Simulation summary

compound & symmetry & case & method & remark & result \\
\hline
am-InGaZnO$_{4}$ & - & Ga atom (bonded to 4 O at 1.84 to 1.88 Å), pristine structure from quench run 2 & r²SCAN & such values missed their lab check; a learned potential made the glass & gallium-71 quadrupolar coupling C_Q -15.2 MHz; η (EFG) 0.26 \\
Si3Ge (P-4m2) with P on 1.56% of the Ge sites (1.9×10²⁰ cm⁻³) & - & ordered alloy, periodic array of neutral dopants, at the undoped r2SCAN lattice, no spin-orbit coupling & TASK on r2SCAN geometries & not checked against measurements & ratio of doped to pristine band group velocity at the Fermi level, with supercell folding corrected for 0.99; unfolded-band spectral weight at k$_{F}$ 96 %; P character of the band at the Fermi surface 1.8 %; host band weight on the substitution site before doping (at the Fermi surface) 0.6 % \\
amorphous Si3N4 with 4.3 NH2 and 4.3 NH per nm² & - & MoO2Cl2 adsorbed on a full inhibitor layer of trichloro(propyl)silane (bound by Si(nPr)Cl3 + H* → SiC3H7Cl2* + HCl; 2.6 per nm²), 1.16 nm² cell & transition-state theory on r2SCAN+rVV10 & not checked against measurements; one patch of a glass that a learned potential made; the slab has a lower form; with estimated vibrations & log10[k$_{des}$,mol (s⁻¹)] at 250 °C 12.4 \\
IrAl & Pm-3m & diffusion of interstitial O, O$_{2}$ pressure of 1 bar, dilute limit assumed, compound phases excluded & r2SCAN+rVV10 + harmonic transition-state theory on rescaled r2SCAN geometries and vibrations & not checked against measurements; the real crystal is probably full of vacancies, unlike this ideal one & log₁₀[Φ/(atoms m⁻¹ s⁻¹)] at 100 °C 0.9; log₁₀[Φ/(atoms m⁻¹ s⁻¹)] at 400 °C 8.4; log₁₀[Φ/(atoms m⁻¹ s⁻¹)] at 800 °C 11.9 \\
antipolar orthorhombic (Pbca) Hf0.5Zr0.5O2 with N on 3.12% of the anion sites and compensating vacancies on 1.56% of the O sites & - & stress-free, one quasi-random Hf16Zr16O61N2 cell & r²SCAN & not checked against measurements & shortest lattice parameter of the pseudocubic cell 5.033 angstrom; second-longest pseudocubic lattice parameter 5.099 angstrom; longest pseudocubic lattice parameter 5.247 angstrom \\
non-crystalline In-Zn oxide of metal composition In:Zn = 1:1 & - & O atom (bonded to 3 In; 2.88 Å from the defect) at interstitial H (charge +1; as a hydroxyl; nearest metals In at 2.5 Å, In at 2.6 Å, In at 2.9 Å, In at 3.2 Å and Zn at 3.2 Å) & HSE06 on r2SCAN geometries & such values missed their lab check; a learned potential made the glass; includes a lasting rearrangement of the glass & ¹⁷O C_Q 5.14 MHz \\
non-crystalline In-Ga oxide of metal composition In:Ga = 1:1 & - & In atom (bonded to 5 O and 1 H; to 6 O without the defect; 2.01 Å from the defect) at an O vacancy holding two H (charge +2; as one H on metal and a hydroxyl; the missing O was bonded to 1 In and 2 Ga; nearest metals Ga at 1.6 Å, In at 2.1 Å, Ga at 2.7 Å, Ga at 3.0 Å and In at 3.2 Å) & r²SCAN & such values missed their lab check, which had only other elements; a learned potential made the glass & ¹¹⁵In NMR quadrupolar coupling parameter C_Q 199 MHz; η (EFG) 0.70 \\
Si0.5Ge0.5(100)-(2×1), with one H on each dimer atom & - & surface Si atom (bonded to H, Si and Ge, and to Si of the adsorbate; 0.1 Å above the adsorbate-free surface's top heavy atom) beside reacted SiH2 (inserted into a surface Ge-Si bond), coverage 0.82 per nm² & r2SCAN+rVV10 & one random arrangement of the alloy; other products may be lower & Si-H bond distance 1.50 angstrom; internuclear distance of the silicon-silicon bond 2.35 angstrom; Si-Ge bond distance 2.39 angstrom; distance from Si to the bonded Si atom of the adsorbate 2.34 angstrom \\
RhBi2 & P21/c & r2SCAN structure, axes b < a < c & r2SCAN + spin-orbit coupling & its Fermi surface is small, so slight doping could change this greatly & average Fermi velocity 3.26 ×10⁵ m/s \\
clean Ta(110) & - & ordered monolayer of the thiol C2H6S (R-SH → RS* + ½ H2, R = ethyl), 2-molecule cell, 5.21 molecules/nm² & rev-vdW-DF2 & this kind of calculation missed its lab check & molecular layer thickness, taken as the vertical distance from the uncoated surface's top atom to the layer's top atom, H not counted 3.9 angstrom \\
Y$_{6}$Pt$_{13}$Ga$_{4}$ & Im-3m & crystal structure from r2SCAN & PBEsol + Boltzmann transport with a constant mean free path & not checked against measurements & transverse orbital magnetoresistance ratio averaged over three axes for field times mean free path of 100 T nm 2.8 %; transverse orbital magnetoresistance ratio averaged over three axes for field times mean free path of 1000 T nm 59 %; orbital contribution to the longitudinal magnetoresistance at Bλ = 100 T nm, averaged over x, y and z 1.3 %; orbital contribution to the longitudinal magnetoresistance at Bλ = 1000 T nm, averaged over x, y and z 25 % \\
Si(100)-(2×1) with two H per dimer, one on each dimer atom & - & reaction HfCp2Cl2 → Hf(C5H5)2Cl* + Cl* (opening one of the surface's Si-Si bonds; HfCp2Cl2 = dichlorobis(cyclopentadienyl)hafnium), supercell area of 1.18 nm² & r2SCAN+rVV10 & - & length of the Hf-Si bond created by the reaction, measured in the product 2.81 angstrom; length of the Cl-Si bond created by the reaction, measured in the product 2.09 angstrom \\